DFT results

According to DFT (PBEsol), nickel incorporated on the aluminum sublattice (NiAl) (site 3 of 3) in FeAl6 (Cmcm) (1 out of 24) has a substitution energy E_sub of -0.29 eV.

At the DFT (PBEsol) level, palladium incorporated on the nickel sublattice (PdNi) in La4Pt3Ni (Pmm2) (1 out of 4) shows a substitution energy E_sub of -1.04 eV.

According to rSCAN, chromium incorporated on the germanium sublattice (CrGe) in ilmenite-type zinc metagermanate (R-3) (1 out of 8) (remark: doubtful: it includes the strain energy of another functional's geometry) has a substitution energy E_sub of -0.24 eV.

According to DFT (PBEsol), zinc incorporated on the aluminum sublattice (ZnAl) (6-fold site) in MgGaAlO4 (Cm) (1 out of 8) has a substitution energy E_sub of 5.86 eV.